First-principles data

According to ωB97X-D3(BJ), the transition state of the gas-phase reaction Hf(CH3O)3Cp + Si(OH)3(Si(OH)3) → Hf(Si(OH)3)(CH3O)2Cp + Si(OH)3(OCH3) (singlet path, step 1 of 2; second reactant: a molecular model of an oxygen vacancy, which is an Si-Si bond; surface modeled: silica) (remark: another of the model's groups binds in the highest saddle, which may lie too low) has a hafnium–oxygen distance for the bond that the reaction cleaves of 2.35 Å, a MBO(Hf–O) for the bond broken during the reaction of 0.25, a length of the silicon–silicon bond that breaks during the reaction of 2.94 Å, a Mayer bond order of the Si-Si bond cleaved in the reaction of 0.43, a hafnium–silicon distance for the bond that the reaction forms of 3.54 Å and a Hf–Si Mayer BO (bond made in the reaction) of 0.05.
At the ωB97X-D3(BJ) level, the protolytic elimination of CH$_3$OH from Hf(CH$_3$O)(NH$_2$)$_3$ + NH$_3$ to form Hf(NH$_2$)$_4$ in the gas phase shows a length of the reacting Hf–O bond in the first reactant of 1.93 Å, a Mayer bond order (MBO) of the reactive Hf–O bond in the first reactant of 1.03, a Hirshfeld charge of Hf in the first reactant of 0.80 e, a separation between the H and N atoms of the second reactant's reacting bond of 1.01 Å and a Mayer bond order in reactant 2 of the H–N bond involved in the reaction of 1.00.
At the ωB97X-D3(BJ) level, the protolytic elimination of CH$_3$OH from Hf(CH$_3$O)$_4$ + HCOOH to form Hf(CH$_3$O)$_3$(HCOO) in the gas phase shows a r(Hf–O) for the bond formed in the first product of 2.23 Å, a Mayer bond index for the Hf-O bond formed in the first product of 0.93, a net atomic charge of Hf in the first product by Hirshfeld partitioning of 0.84 e, a H-O bond length in the second product (bond formed by the reaction) of 0.96 Å and a Mayer bond order of the new H-O bond in the second product of 0.98.
According to ωB97X-D3(BJ), the gas-phase reaction Hf(CH3O)(MeCp)2(CH3) + cyclo[OSiH2OSiH2OSiH2] → Hf(OSiH2OSiH2OSiH2OCH3)(MeCp)2(CH3) (second reactant: a molecular model of a siloxane ring of three Si; surface modeled: silica) has a length of the reacting Hf–O bond in the first reactant of 1.95 Å, a Mayer bond order (MBO) of the reactive Hf–O bond in the first reactant of 1.03, a Hirshfeld charge of Hf in the first reactant of 0.56 e, a separation between the Si and O atoms of the second reactant's reacting bond of 1.64 Å, a Mayer bond order in reactant 2 of the Si–O bond involved in the reaction of 1.11 and a net atomic charge of the reacting Si in reactant 2 by Hirshfeld partitioning of 0.51 e.
According to B3LYP-D4/C-PCM, Int-1 on the aqueous F⁻ pathway breaking the Hf-O bond of the cluster Hf(OH)$_3$-OHf(OH)$_3$ (model of HfO$_2$) (2 further explicit waters, etchant at 1 mol/L, a path on which the metal first binds the new group; at this point: with the bond whole and a new group other than water on the metal) has a Hf–O distance to the leaving group of 2.025 Å, a length of the new Hf-F bond of 2.040 Å and a ∠(new ligand–central atom–leaving group) of 158 °.